Simulation summary

Compound; Case; Method; Remark; Log10 of the permeability in mol/(m s Pa) (that cell's, dilute gas, 200 °C); Log10 of the permeability in mol/(m s Pa) (that cell's, dilute gas, 400 °C); Log10 of the permeability in mol/(m s Pa) (that cell's, dilute gas, 900 °C)
amorphous SiO2 of low density; one Kr atom, at one cell's bottleneck, in a ring of 8 Si and 8 O atoms, centred 2.72 Å from the nearest atom of the undisturbed glass, closest contact Kr to O 2.95 Å; transition-state theory on r2SCAN+rVV10; "not checked against measurements; the glass is a bond-switching model; uncertain by an order of magnitude or more; a real film may be far more permeable"; -15.6; -15.1; -14.6